Simulation summary

r²SCAN run on Fe3Ir12Mn (space group P4/mmm, No. 123) finished: nearest-neighbour bond length d(Fe–Ir) = 2.69 angstrom, Ir–Ir nearest-neighbor distance = 2.69 angstrom, nearest-neighbour bond length d(Mn–Ir) = 2.69 angstrom
HSE06 run on IO7PPb2 (space group P21/c, No. 14) finished: theoretical direct gap Eg^dir = 4.59 eV, theoretical band gap with SOC = 4.38 eV, theoretical direct gap Eg,dir with spin-orbit coupling included = 4.39 eV
r²SCAN run on Cu2MnNi (space group I-4m2, No. 119) finished: ρλ product along the least favorable axis = 11.2 ×10⁻¹⁶ Ω m², spin polarization of the current = 52 %
r2SCAN+U+rVV10 run on F8In2SrTi (space group P2/m, No. 10) finished: energy separation between the two highest valence bands = 1.28 eV